First-principles data

Q: What does r²SCAN give for a Li(Hf) center in monoclinic HfO2 (space group P21/c) (charge -3, atom: Hf with 7 O at 1.97 to 2.33 Å, 3.0 Å from the defect)?
A: The ground-state Bader charge of Hf is 2.62 e and the change in Hf Bader charge relative to the perfect crystal is -0.03 e.